First-principles data

- Sn at the Σ5 (210)[001] symmetric tilt grain boundary in bcc W, one solute atom per 0.90 nm²: DFT-r2SCAN (remark: this method missed its lab check) minimum segregation energy over all sites, relative to a substitutional site in bulk W (negative if bound) -1.30 eV